When an O vacancy with added NH near the interface of Al2O3 on GaN(0001) (amorphous Al₂O₃ on GaN(0001) (Ga face), interface no. 1, 0.8 Å from the interface into the Al₂O₃) is calculated with HISS (remark: one site in one model; not checked against measurements), the E_b (positive if bound) relative to an isolated NH radical at fixed charge +1 is 4.11 eV, the E_b (positive if bound) relative to an isolated NH radical at fixed charge 0 is 6.33 eV and the NH removal energy to a free NH radical with E_F at the GaN conduction-band minimum is 6.33 eV.